Calculated properties

Calculations on the conversion of aqueous [Ru(H2O)6]²⁺ to [Ru(C3H4N2)(OH)(H2O)4]⁺ by uptake of C3H3N2⁻ and loss of H2O (ligand, in any protonation state: pyrazole) with PBE0-D3(BJ)/SMD//B3LYP-D4 with 12 explicit outer waters (remark: the same calculation in ωB97M-V/SMD missed its lab check; the method's mean absolute error on like measurements is 2.2 log units; a structure keeps a stray imaginary mode) yield a log10 of the stability constant at 25 °C of 15.9. Calculations on an O atom (bonded to 1 Ga and 2 Zn; 2.73 Å from the defect) at interstitial H (charge +1; as a hydroxyl; nearest metals Ga at 2.5 Å, Zn at 2.5 Å, Ga at 2.7 Å, Ga at 3.4 Å and In at 3.4 Å) in amorphous InGaZnO4 (cooled at 270 K/ps) with r2SCAN (remark: not checked against measurements; a learned potential made the glass; without the cell's charged background, about 0.2 eV higher per unit of positive charge; with the core hole its sign may differ) yield an O 1s XPS binding energy shift (initial-state approximation) referenced to the mean of all O sites in the defect-free film of 0.11 eV and an initial-state O 1s core-level binding energy shift relative to the same atom in the defect-free structure of 0.24 eV. Calculations on SiHBr3 adspecies on the Si termination of NbSi2(10-12) with r2SCAN+rVV10//rev-vdW-DF2 (remark: the same calculation in rev-vdW-DF2 missed its lab check; some starts fell apart, so it may be short-lived) yield an adsorption energy E_ads (negative = bound) of -0.46 eV and an E_f [HBr(g)/SiH4(g)/H2(g) reference] of -2.87 eV. With r2SCAN-D4/SMD//B3LYP-D4, we obtain for the aqueous cleavage of the As-O bond of As(OH)2-OAs(OH)2 (a cluster model of the native oxide of a III-V compound of As) by acid hydrolysis with H3O⁺ (3 further explicit waters, etchant at 1 mol/L, associative path) (remark: this method missed its lab check; probably too high, as the hydronium must stay beside the bond) a Gibbs free energy of activation ΔG‡ at 25 °C for the greatest climb from the reactants or any previously reached minimum of 58.7 kJ mol⁻¹ and a lg(k/s⁻¹) per bond from Eyring theory at 25 °C and c(etchant) = 1 mol/L of 2.5. With r2SCAN, we obtain for the Σ5 (110)/(7-10)[001] asymmetric tilt grain boundary in diamond-cubic Si (remark: not checked against measurements) a Griffith work of fracture to the crystal's plain, relaxed surfaces of 2.86 J/m2 and a bulk cleavage energy on the grain boundary planes of 3.30 J/m2. With optB88-vdW//r2SCAN+rVV10, we obtain for a full inhibitor layer of ethanethiol (bound by EtSH → C2H5S* + ½ H2) on bare Mo(110) (1.54 nm² cell, 5.9 molecules per nm²) (remark: r2SCAN+rVV10 missed its lab check on layers' densities and losses) a reaction energy per molecule, averaged over the layer of -2.40 eV and a reaction energy for re-adsorption of the most weakly bound molecule of -2.00 eV. Calculations on a surface Si atom (bonded to 3 Co and 2 Si, and to O of the adsorbate; 0.1 Å above the adsorbate-free surface's top heavy atom) beside intact adsorbed hexafluoroacetylacetone (enol) on clean Si-Co-Si trilayer-terminated CoSi2(111) (coverage 0.91 per nm²) with RPBE ΔSCF on r2SCAN+rVV10 geometries (remark: its lab check passed, but had no case like this) yield a Si 2p3/2 binding energy (referenced to the Fermi level, calibrated to one measured line) of 99.85 eV and a Si 2p3/2 binding energy shift relative to the substrate peak of 0.35 eV. With transition-state theory with Eckart tunneling on PW6B95-D3(BJ)//ωB97X-D3(BJ), we obtain for Al(C2H5)3 + HCl → Al(C2H5)2Cl + C2H6 (gas-phase protonolysis) (remark: the same calculation in ωB97M-V missed its lab check on rates; overstated, as the saddle lies below the reactants) a log₁₀ of the rate coefficient in cm³ molecule⁻¹ s⁻¹ at 100 °C in the high-pressure limit of -12.2, a log₁₀ of the rate coefficient in cm³ molecule⁻¹ s⁻¹ at 200 °C in the high-pressure limit of -12.4, a log₁₀ of the rate coefficient in cm³ molecule⁻¹ s⁻¹ at 300 °C in the high-pressure limit of -12.5 and a log₁₀ of the rate coefficient in cm³ molecule⁻¹ s⁻¹ at 400 °C in the high-pressure limit of -12.5. Calculations on Mg-substituted m-phase ZrO2 (P21/c) with a Mg cation fraction of 3.12% and a compensating O-vacancy fraction of 1.56% (clamped to the polar phase's (111) plane at -1% biaxial strain, in its own lowest orientation, one quasi-random Zr31MgO63 cell) with r2SCAN (remark: not checked against measurements; the monoclinic phase is strongly distorted) yield a mean static k value at fixed strain of 25.0, a static permittivity normal to the film at fixed strain, with its long axis at about 55° to the film's normal, its twofold axis at about 55° to the film's normal and the normal within its acute angle of 23.6, an average ion-clamped dielectric constant ε_∞ of 4.79, an ε_min^S (static, smallest principal value) of 17.4, an intermediate principal component of the static permittivity tensor (clamped) of 23.9 and a largest principal static dielectric constant at fixed strain of 33.7. With RPBE, we obtain for Cu grain-boundary diffusion in the (10-12)[1-210] symmetric tilt GB of HCP Ru (remark: the same calculation in r2SCAN missed its lab check) a diffusion barrier of the Cu_RuV_Ru pair along [1-210] of 2.10 eV, a diffusion barrier of the Cu_RuV_Ru pair along [10-1-1] of 2.34 eV and an E_m of the Cu interstitial/interstitialcy along [1-210] of 0.67 eV. With optB88-vdW//r2SCAN+rVV10, we obtain for the reaction Ru(tmm)(CO)3 → Ru(tmm)(CO)2* + CO (Ru(tmm)(CO)3 = tricarbonyl(trimethylenemethane)ruthenium) on F/NH-terminated amorphous Si3N4 (4.3 F nm⁻², 4.3 NH nm⁻²) (1.16 nm² cell) (remark: not checked against measurements; its edge-sharing tetrahedra may be unusually reactive; one patch of a glass that a learned potential made; the slab has a lower form) a reaction energy to the adsorbed products, relative to the separated reactants of 0.53 eV, an energy of the separated products relative to the separated reactants of 0.76 eV and a desorption energy of the gaseous by-product of 0.23 eV. With HSE06 ΔSCF, we obtain for a Ga atom (bonded to 2 P at 2.39 Å and 2 As at 2.45 Å; 0.7 Å into the GaAs from the interface) in a stack of coherent epitaxial film of In0.5Ga0.5P on the (001) surface of GaAs (remark: atoms' shifts narrowly missed their lab check; one small model of the interface; the alloy is an ordered stand-in) a core-level shift (CLS) of Ga 2p from its mean binding energy at interior sites of the GaAs of 0.07 eV. With HISS, we obtain for Zn replacing Hf near the interface of an amorphous HfO2 layer on amorphous In3GaZn2O8 (5.8 Å into the amorphous HfO2 from interface 2, at a site bonded to 6 O) (remark: one site in one model; a metastable level in HSE06; the same calculation in HSE06 missed its lab check) an E(0/-1) − E_V, with E_V of amorphous In3GaZn2O8 of 1.84 eV and an E(-1/-2) − E_V, with E_V of amorphous In3GaZn2O8 of 1.68 eV. With transition-state theory on r2SCAN+rVV10, we obtain for the reaction Si(nBu)(OH)3 → C4H11O3Si* + H* (by O-H scission; Si(nBu)(OH)3 = butyltrihydroxysilane) on a-Al2O3 with an OH site density of 7.2 sites/nm² (1.11 nm² cell, gas at 10 Pa) (remark: this method missed its lab check on sticking probabilities; crowded by its periodic images; one patch of a glass that a learned potential made; the slab has a lower form) a log10 of the attempt frequency for reaction from the adsorbed state in s⁻¹ at 250 °C of 13.8 and a base-10 logarithm of the unimolecular rate constant from the adsorbed state in s⁻¹ at 250 °C of 8.8. Calculations on a free-standing (100) film of 2 cation layers cut from rutile (P42/mnm) GeO2 (bare) with r2SCAN+rVV10 (remark: not checked against measurements; the film left that phase as it relaxed, and what it became depends on the search) yield a surface excess energy per unit area relative to the parent crystal, averaged over both sides of 1.017 J/m2, an energy difference ΔE relative to the bulk tetragonal rutile (P42/mnm) phase of 803.9 meV per cation and a size of the vacuum-level shift from one face to the other of 0.00 eV. With LDA, we obtain for wurtzite-type GaN with dysprosium substituted on 33.3% of the cation sites (stress-free, one quasi-random Ga32Dy16N48 cell, single domain) (remark: not checked against measurements) an e33 of 1.80 C/m², an e31 of -0.66 C/m², an e15 of -0.35 C/m² and a substrate-clamped piezoelectric coefficient (e31,f) of -1.66 C/m². Calculations on a missing boron atom in hexagonal BN (at the measured lattice, charge -1, spin 1, about D3h symmetry, nucleus: B with 3 N at 1.40 to 1.47 Å, 1.4 Å from the atom with the most spin, mean of 6 alike) with r2SCAN on HSE06 geometries yield a ¹¹B quadrupolar coupling constant C_Q of 3.55 MHz and a local spin population from Voronoi analysis of 0.003 electrons. Calculations on a rearranged form of fluorinated rutile TiO2(110), with terminal F and bridging F, after adsorbing 7.0 HF per nm² (1.15 nm² cell) with RPBE//r2SCAN+rVV10 (remark: a rebuilt layer, which a real surface needn't reach; sensitive to the slab's thickness) yield a modification-induced vacuum level shift, measured against the potential deep inside the slab of -0.36 eV. Calculations on a Nb atom (bonded to 5 F, and to O of the surface) of intact adsorbed NbF5 on α-cristobalite SiO2(101) with 4.9 single silanols per nm² (coverage 0.61 per nm²) with HSE06 ΔSCF on r2SCAN+rVV10 geometries (remark: its lab check passed, but had no case like this; its calibration, in a metal, may not carry over; less sure, as electrons probably drifted into a level that the hole pulls down; less sure for a transition metal in a compound) yield a BE(Nb 3d5/2) relative to E_vac of the surface prior to adsorption (single-line experimental calibration) of 216.15 eV. Calculations on the band of the O-H stretch of weakly hydrogen-bonded OH bonded to Al (6 modes per cell) on AlN(10-10) slab with a single H adsorbed on every top-layer N and a single OH on every top-layer Al (0.9 nm² cell) with rev-vdW-DF2 (remark: not checked against measurements) yield an infrared intensity I_⊥ (per cell, field perpendicular to the surface plane) of 77 km/mol. With ωB97M-V/C-PCM//B3LYP-D4, we obtain for the aqueous reaction H2O + [SiH(OH)(BH3)(SiH3)]⁻ → [Si(OH)2(BH3)(SiH3)]⁻ + H2 (undissociated molecules at 1 mol/L in pure water, no explicit solvent) (remark: checked against only a few measurements) a G(products) − G(reactants) at 25 °C of -81.4 kJ mol⁻¹. Calculations on CaTiO3 (perovskite, 8 f.u. cell, 4 La in place of Ca, 4 Al in place of Ti) (one quasi-random cell, stress-free, space group P1, pseudocubic axes a ≤ b ≤ c) with LDA (remark: not checked against measurements) yield a unit-cell edge length a of 3.753 Å, a length of lattice vector b of 3.771 Å, a unit-cell dimension c of 3.777 Å and a V/Z of 53.46 Å3. With rev-vdW-DF2, we obtain for a 5-layer stack of MoS2 in AbA BcB AbA BaB CbC stacking (sites lettered from the bottom, anions in capitals) (remark: not checked against measurements) a lattice constant (fixed at the monolayer value) of 3.163 Å, an E_b per interface of 22.69 meV/Å^2, an electrostatic potential of the top vacuum region relative to the bottom one of 63.0 mV and an out-of-plane 2D polarization (positive upward) of 0.558 pC/m. Calculations on an Al atom (bonded to 4 O at 1.81 to 2.04 Å; 1.5 Å from the defect's centre; 1.0 Å into the amorphous Al2O3 from the interface) at an O vacancy (charge 0; 1.0 Å into the amorphous Al2O3 from the interface) in a stack of amorphous HfO2 on amorphous Al2O3 with HSE06 ΔSCF (remark: atoms' shifts narrowly missed their lab check; one small model of the interface; the frozen core made Al's shifts 12% off in test molecules) yield an aluminum 2p binding energy minus its average over the interior of the amorphous Al2O3 lacking the defect of -0.98 eV. Calculations on the gas-phase dissociative ionization e⁻ + Si(vinyl)4 → Si(vinyl)3⁺ + C2H3 + 2 e⁻ with r2SCAN-D4//ωB97X-D3(BJ) (remark: not checked against measurements) yield a 0 K thermochemical threshold energy of 9.85 eV. Calculations on scission of CH2OH* into CHOH* and H* on the (011) face of IrSi terminated by Si (axes b < a < c) with RPBE//rev-vdW-DF2 (remark: not checked against measurements) yield a ΔE_r (each adsorbed species calculated separately) of 0.17 eV. With rev-vdW-DF2, we obtain for CH3F on Al/Co-terminated CoAl(110) (remark: this method missed its lab check) an adsorption energy E_ads (negative = bound) of -0.22 eV and an E_f [CH4(g)/HF(g)/H2(g) reference] of 0.89 eV. Calculations on the reaction Si3H8(g) + H* → SiH3* + Si2H6(g) (exchange with a surface group; the molecule's Si atom gives one of its own H atoms to the leaving group, and takes the surface's) at a surface Si atom on H-covered Si(001)-2×1, with one P atom just under the site (2.36 nm² cell) with transition-state theory on rev-vdW-DF2//r2SCAN+rVV10 (remark: not checked against measurements; its electronic state is in doubt; other bonds change too) yield a log10 k (s⁻¹) for barrier crossing from the adsorbed state, 800 °C of 7.1 and a log10 k (s⁻¹) for barrier crossing from the adsorbed state, 1000 °C of 8.2. With scalar-relativistic r2SCAN, we obtain for the isolated neutral Y–Hg diatomic system (lowest electronic state found, relative to the separate atoms) (remark: not checked against measurements) an interatomic potential energy U(r) at r = 0.8 Å of 696.4 eV, an interatomic potential energy U(r) at r = 0.9 Å of 425.6 eV, an interatomic potential energy U(r) at r = 1 Å of 266.2 eV, an interatomic potential energy U(r) at r = 1.1 Å of 170.8 eV, an interatomic potential energy U(r) at r = 1.2 Å of 111.9 eV and an interatomic potential energy U(r) at r = 1.3 Å of 74.51 eV. Calculations on a missing zinc atom neighboring the hydrogen interstitial in wurtzite ZnO (P6_3mc, No. 186) (charge 0, spin 1/2, about C1 symmetry, nucleus: O with 3 Zn at 1.90 to 1.91 Å, 3.46 Å from the atom with the most spin, mean of 2 alike) with HSE06 yield a smallest-magnitude principal value of the ¹⁷O hyperfine tensor of 0.23 MHz, a principal component of A(¹⁷O) with the second-largest magnitude of 0.25 MHz, a ¹⁷O A-tensor eigenvalue of largest magnitude of -9.73 MHz and a core-polarisation term of the isotropic ¹⁷O HFCC of 2.75 MHz. Calculations on La/Ta co-substituted Hf0.5Zr0.5O2 (monoclinic, P21/c) with cation fractions of 6.25% and 6.25%, respectively (clamped to the polar phase's (001) plane at -2% biaxial strain, in its own lowest orientation, one quasi-random Hf14Zr14La2Ta2O64 cell) with r2SCAN+rVV10 yield a mass per unit volume of 8.183 g/cc and an ω_eff of the polar phonons of 337 cm-1. Calculations on an O atom (bonded to 4 In; 3.21 Å from the defect) at interstitial H (charge -1; as a hydroxyl; nearest metals In at 2.5 Å, In at 2.5 Å, In at 2.8 Å, In at 3.0 Å and In at 3.1 Å) in a-InGaO (In:Ga = 3:1) with LAK on r2SCAN geometries (remark: such values missed their lab check; a learned potential made the glass; it may ionize in a larger cell; metals trap two of the electrons, and in HSE06 such forms are almost never as stable as charge +1; includes a lasting rearrangement of the glass) yield a ¹⁷O C_Q of 2.25 MHz.